DFT results

Ca3PoO6 [R-3]
functional: derived from HSE06, and from the study of self-trapping (r2SCAN, with the carrier's self-interaction removed), with any spin-orbit correction
calculated band gap (including any spin-orbit correction) minus the self-trapped electron level depth: 1.69 eV